We ran DFT (LDA) on intermetallic MgNbCu4 (F-43m) and found that its DOS within ~0.2 eV of EF is 0.831 states/eV per atom.
When intermetallic Ba2Ni2In (R-3m) (external pressure of 4 GPa) is calculated with DFT-r2SCAN, the DOS within ~0.2 eV of EF is 1.069 states/eV per atom.
When hafnium tin telluride (HfSn2Te6) (P-3m1) is calculated with optB88-vdW, the DOS within ~0.2 eV of EF is 0.439 states/eV per atom.
We ran DFT (LDA) on lutetium copper silicide (LuCuSi) (P6_3mc) (+3% (0001) biaxial strain) and found that its DOS within ~0.2 eV of EF is 0.161 states/eV per atom, its ΔE vs. the undeformed cell is 20.66 meV/atom and its average in-plane normal stress (+ tensile, − compressive) is 6.849 GPa.
We ran SCAN on intermetallic BaPd2Al3 (P6/mmm) and found that its DOS within ~0.2 eV of EF is 0.679 states/eV per atom.
When Ti5Cu (Cmmm) is calculated with DFT-HSE06, the DOS within ~0.2 eV of EF is 0.635 states/eV per atom.
We ran HSE12s on intermetallic YInCu (I4mm) and found that its DOS within ~0.2 eV of EF is 0.456 states/eV per atom and its average electron speed at the Fermi level is 6.247 10⁵ m/s.
When LiTeF6 (Fm-3m) (using the AgTeF6 cell parameters) is calculated with DFT-PBEsol, the DOS within ~0.2 eV of EF is 0.522 states/eV per atom.